Simulation summary

AlSb (F-43m) with Mg on 3.12% of the Al sites (5.4×10²⁰ cm⁻³), periodic array of neutral dopants, at the undoped r2SCAN+rVV10 lattice, no spin-orbit coupling
functional: r²SCAN
remark: the same calculation in HSE06 missed its lab check
m*h,opt: 0.434 m_0
Drude plasma frequency: 1.30 eV

GaP (F-43m) with Be on 6.25% of the Ga sites (1.5×10²¹ cm⁻³), periodic array of neutral dopants, at the undoped r2SCAN lattice, no spin-orbit coupling
functional: HSE06 on r2SCAN geometries
remark: this method missed its lab check
m*h,opt: 0.480 m_0
Drude plasma frequency: 2.10 eV

SiGe (F-43m) with Be on 1.56% of the Si sites (3.7×10²⁰ cm⁻³), ordered alloy, periodic array of neutral dopants, at the undoped r2SCAN lattice, no spin-orbit coupling
functional: LAK on r2SCAN geometries
remark: the same calculation in HSE06 missed its lab check; the mass is rough, as the band is strongly mixed
m*h,opt: 0.353 m_0
Drude plasma frequency: 1.69 eV

InAlP2 (P-4m2) with Be on 12.5% of the In sites (1.4×10²¹ cm⁻³), ordered alloy, periodic array of neutral dopants, at the undoped r2SCAN lattice, no spin-orbit coupling
functional: TASK on r2SCAN geometries
remark: the same calculation in HSE06 missed its lab check
m*h,opt: 0.672 m_0
Drude plasma frequency: 1.67 eV

BAs (F-43m) with Si on 3.12% of the As sites (1.1×10²¹ cm⁻³), periodic array of neutral dopants, at the undoped r2SCAN lattice, no spin-orbit coupling
functional: LAK on r2SCAN geometries
remark: the same calculation in HSE06 missed its lab check
m*h,opt: 0.363 m_0
Drude plasma frequency: 2.08 eV

CdTe (F-43m) with Sb on 3.12% of the Te sites (4.5×10²⁰ cm⁻³), periodic array of neutral dopants, at the undoped r2SCAN+rVV10 lattice, no spin-orbit coupling
functional: TASK on r2SCAN geometries
remark: the same calculation in HSE06 missed its lab check; the mass is rough, as the band is strongly mixed
m*h,opt: 0.633 m_0
Drude plasma frequency: 0.992 eV

bulk AlAs (F-43m) in which 1.56% of the arsenic sites are occupied by carbon (impurity density 3.4×10²⁰ cm⁻³), periodically doped with neutral impurities, r2SCAN cell parameters from before doping, excluding SOC
functional: LAK on r2SCAN geometries
remark: the same calculation in HSE06 missed its lab check
m*h,opt: 0.563 m_0
Drude plasma frequency: 0.914 eV